Compound	System	Method	Remark	E_seg,FS (substitutional site in bulk MoSi2, solute on the MoSi2 fracture surface, negative if favourable) [eV]
C_Si substitutional defect at the coincidence-site interface of tetragonal-phase MoSi2(110) and N-terminated TiN(111)	solute coverage 1 atom per 0.71 nm², 4:9 coincidence cell, 0.1° rotation, TiN strained 0.9% and 0.6%	r2SCAN meta-GGA	not checked against measurements; an idealized interface, with no sites tried inside the TiN; the fracture surfaces are metastable	-2.63